First-principles data

When BaFNaS [P4/nmm] is calculated with r²SCAN, the mean electron mass is 0.41 electron masses.
When CaSSeZn [Pmm2] is calculated with r²SCAN, the mean electron mass is 0.24 electron masses.
When Mg2STe4Zn3 [R3m] is calculated with r²SCAN, the mean electron mass is 0.22 electron masses.
We ran LAK on K4ZnNiSe4 [C2/m] and found that its mean electron mass is 0.81 electron masses.
We ran GGA-PBEsol on Be3SeTe5Zn3 [P3m1] and found that its mean electron mass is 0.18 electron masses.
When Br3ClCs2I2Pb [Fmm2] is calculated with HSE, the mean electron mass is 0.32 electron masses.
When Ge3Se2Te [P2_1/m] is calculated with WC (remark: doubtful), the mean electron mass is 0.23 electron masses.
We ran MVS on RbMg4P2Sb [P4/mmm] and found that its mean electron mass is 0.38 electron masses.
We ran r²SCAN on As2CaSi [I-42d] and found that its mean electron mass is 0.46 electron masses.
We ran AM05 on H6LuNaRu [F-43m] and found that its mean electron mass is 0.62 electron masses.
When InAlSe3 [R3c] is calculated with GGA-PBEsol (remark: doubtful: the gap is so narrow that the bands may be inverted), the mean electron mass is 0.05 electron masses.
When H6MgRbRh [F-43m] is calculated with r2SCAN+SOC, the mean electron mass is 0.62 electron masses.
We ran AK13 on Ba4In3Sb4Tl [Cm] (remark: doubtful) and found that its mean electron mass is 0.62 electron masses.
We ran MS0 on BaSWO6 [P3] and found that its mean electron mass is 1.27 electron masses.
When AlGaO8Ta2 [Cm] is calculated with vdW-DF-cx+U (remark: doubtful), the mean electron mass is 1.34 electron masses.
When C2GeMg3N6 [C2/m] is calculated with LDA, the mean electron mass is 0.66 electron masses.
When LaMo2N6Y [Pm] is calculated with LDA, the mean electron mass is 0.81 electron masses.
We ran r²SCAN on AgCuGa2Se2Te2 [P1] and found that its mean electron mass is 0.07 electron masses.
When LiTe2Y [I4_1/amd] is calculated with r²SCAN, the mean electron mass is 0.34 electron masses.
When Al2B2Ga2P3Sb3 [C2] is calculated with LDA, the mean electron mass is 0.29 electron masses.
We ran SOGGA on YInSe3 [P21/m] and found that its mean electron mass is 0.22 electron masses.
When LuTlSSe [P-6m2] is calculated with GGA-PBEsol, the mean electron mass is 0.36 electron masses.
We ran LDA on Al2BP3 [I-4m2] and found that its mean electron mass is 0.32 electron masses.
We ran r²SCAN on La2O6PtZn [R-3] and found that its mean electron mass is 1.20 electron masses.
When AlAuS2 [R-3m] is calculated with LDA, the mean electron mass is 0.29 electron masses.
We ran TASK on cesium nitrate [R3m] and found that its mean electron mass is 4.15 electron masses.
When CsMg2NaP2 [P4mm] is calculated with r²SCAN, the mean electron mass is 0.24 electron masses.
We ran GGA-PBEsol on Ca2SnGeP4 [I-4] and found that its mean electron mass is 1.36 electron masses.
We ran r2SCAN+rVV10 on SSe5Sn2Ti [P3m1] (remark: doubtful: the gap is so narrow that the bands may be inverted) and found that its mean electron mass is 0.65 electron masses.
We ran AK13 on MgS4SnTl2 [I-42m] and found that its mean electron mass is 0.47 electron masses.
When H4S2Sc4SeTe [C2/m] is calculated with r²SCAN, the mean electron mass is 0.33 electron masses.
We ran r²SCAN on O6Pb3W [C2/m] and found that its mean electron mass is 0.63 electron masses.